Computed values

SrAg<sub>2</sub>O<sub>2</sub> (I4<sub>1</sub>/amd) by GGA-PBEsol → enthalpy of formation -1.20 eV/atom
Ca4CdTe5 (I4/mmm) by r2SCAN+rVV10 → enthalpy of formation -1.60 eV/atom
BaCu2InS4 (I222) by r²SCAN → enthalpy of formation -0.96 eV/atom
TaAu2 (I4/mmm) by LDA → enthalpy of formation -0.03 eV/atom
CrHfAs<sub>2</sub> (P-3m1) by r2SCAN+rVV10 → enthalpy of formation -0.80 eV/atom
Sn<sub>2</sub>S<sub>2</sub>SeTe (P3m1) by rVV10 → enthalpy of formation -0.30 eV/atom
Pt<sub>2</sub>CuGe (Cmmm) by GGA-PBEsol → enthalpy of formation -0.23 eV/atom
MnIr<sub>2</sub>Ga (Fm-3m) by MS-B86bl → enthalpy of formation -0.42 eV/atom
Ga4AsSb3 (Pmm2) by PET-MAD-S 1.6 (machine-learned potential) → enthalpy of formation -0.27 eV/atom
Sc<sub>4</sub>AsP<sub>2</sub>Te (Cmmm) by MACE-MPA-0 (machine-learned potential) → enthalpy of formation -1.37 eV/atom
magnesium selenate (Pmn2<sub>1</sub>) by r2SCAN+D3(BJ) → enthalpy of formation -1.60 eV/atom [experiment: MgSeO4 (phase not stated): formation enthalpy -968.51 kJ/mol (298 K)]
K2InScS4 (P-3m1) by r²SCAN → enthalpy of formation -1.60 eV/atom
Al<sub>2</sub>Zr<sub>2</sub>O<sub>7</sub> (Fd-3m) by optB88-vdW (remark: doubtful: it includes the strain energy of another functional's geometry) → enthalpy of formation -2.69 eV/atom
LiCa<sub>2</sub>AsO (P4/mmm) by GGA-PBEsol → enthalpy of formation -1.83 eV/atom
SrYIr<sub>4</sub> (F-43m) by r²SCAN → enthalpy of formation -0.59 eV/atom
Na<sub>2</sub>MnSnI<sub>6</sub> (R3) by GGA-PBEsol → enthalpy of formation -0.91 eV/atom
InGaP2 (Cm) by optB88-vdW (remark: doubtful: it includes the strain energy of another functional's geometry) → enthalpy of formation -0.29 eV/atom
Ti<sub>2</sub>PtS<sub>3</sub>Se<sub>3</sub> (P3m1) by r2SCAN+D3(BJ) → enthalpy of formation -1.11 eV/atom
Mg<sub>8</sub>Cu<sub>2</sub>AlZn (P422) by LDA → enthalpy of formation -0.05 eV/atom
BaY<sub>3</sub> (P4/mmm) by LDA (remark: doubtful: it includes the strain energy of another functional's geometry) → enthalpy of formation 0.19 eV/atom
WTaC2 (Pmm2) by HSE → enthalpy of formation -0.20 eV/atom
CrCu<sub>3</sub> (Fm-3m) by RPA@PBEsol (remark: not the ground state; doubtful: it includes the strain energy of another functional's geometry) → enthalpy of formation 0.22 eV/atom
Sr<sub>2</sub>GaO<sub>4</sub> (I4/mmm) by SevenNet-0 (machine-learned potential) → enthalpy of formation -2.26 eV/atom
V<sub>2</sub>Te (P4/nmm) by vdW-DF3-opt2 → enthalpy of formation -0.14 eV/atom
Ag<sub>3</sub>TeO<sub>4</sub>F (P-43m) by optPBE-vdW → enthalpy of formation -0.70 eV/atom
NiIn<sub>4</sub> (Pm-3m) by r²SCAN → enthalpy of formation -0.02 eV/atom
Zr<sub>3</sub>As (Pm-3n) by HSE → enthalpy of formation -0.44 eV/atom
Pb5Sn2S5Se2 (R3m) by GGA-PBEsol → enthalpy of formation -0.53 eV/atom
Zn3CdO4 (Pmmm) by r²SCAN → enthalpy of formation -1.41 eV/atom
Sr<sub>2</sub>Au<sub>3</sub>Ge (R-3m) by r2SCAN-L → enthalpy of formation -0.53 eV/atom
CuHfP<sub>2</sub> (P4/nmm) by r²SCAN → enthalpy of formation -0.76 eV/atom
ZrNbWAl<sub>9</sub> (Fmm2) by PET-OMAD-S (machine-learned potential) → enthalpy of formation -0.33 eV/atom